Computed values

Q: What does MEAM (force field) give for intermetallic MnNi2Co3 [C2/m, no. 12]?
A: The lowest optical phonon frequency at Γ (imaginary shown as negative) is 169.9 1/cm.

Task: estimate the SevenNet-0 (machine-learned potential) result for intermetallic Ni2PdAl [P4/mmm, no. 123].
Answer: lowest optical phonon frequency at Γ (imaginary shown as negative) 116.0 1/cm

Task: estimate the HISS result for palladium platinum silicide (PdPtSi2) [Pmc2_1, no. 26].
Answer: lowest optical phonon frequency at Γ (imaginary shown as negative) 52.26 1/cm

Q: What does MEAM (force field) give for intermetallic CrCo5 [P4/mmm, no. 123]?
A: The lowest optical phonon frequency at Γ (imaginary shown as negative) is 79.81 1/cm.

Q: What does PET-MAD-S 1.6 (machine-learned potential) give for Ir7In [Fm-3m]?
A: The lowest optical phonon frequency at Γ (imaginary shown as negative) is 79.38 1/cm.

Q: What does PBEsol give for intermetallic Ti2CoPd [P4/mmm, no. 123]?
A: The lowest optical phonon frequency at Γ (imaginary shown as negative) is 102.2 1/cm.

Task: estimate the PET-OMat-S (machine-learned potential) result for magnesium aluminum cadmium sulfide (Mg2Al2CdS6) [C2/m, no. 12].
Answer: lowest optical phonon frequency at Γ (imaginary shown as negative) 73.54 1/cm

Q: What does PET-OMat-S (machine-learned potential) give for zirconium molybdenum selenide (Zr3MoSe6) [R-3, no. 148]?
A: The lowest optical phonon frequency at Γ (imaginary shown as negative) is 98.51 1/cm.

Task: estimate the PBEsol result for CsKZn2Bi2 [P-3m1].
Answer: lowest optical phonon frequency at Γ (imaginary shown as negative) 31.80 1/cm

Q: What does PET-MAD-S 1.6 (machine-learned potential) give for intermetallic TiW2Al6 [C222, no. 21]?
A: The lowest optical phonon frequency at Γ (imaginary shown as negative) is -104.4 1/cm.

Q: What does PBEsol give for intermetallic V5Ru [P4/mmm, no. 123]?
A: The lowest optical phonon frequency at Γ (imaginary shown as negative) is 107.9 1/cm.

Q: What does MEAM (force field) give for intermetallic Ni3Co4 [I4/mmm, no. 139]?
A: The lowest optical phonon frequency at Γ (imaginary shown as negative) is 128.1 1/cm.